Crystal & Symmetry & Method & Remark & Maximum zone-center phonon frequency (no LO-TO splitting) [1/cm] \\
\hline
Hg3VSe2F6 & C2/m & r2SCAN+U+rVV10 & has imaginary modes; without LO-TO splitting & 596 \\
Ho$_2$Cs$_3$Br$_9$ & R$\bar{3}$c & r2SCAN+rVV10 & without LO-TO splitting & 198 \\